First-principles data

Q: What does DFT-HSE06 give for interstitial H in amorphous InGaZnO4 (cooled at 270 K/ps) (168-atom sample no. 7, Fermi level at the conduction band minimum, against ½H2) (remark: a learned potential made the glass; not checked against measurements)?
A: The formation energy at the most stable site in charge state +1 is -1.07 eV and the formation energy at the most stable site in charge state -1 (hydride only at charge -1) is 0.66 eV.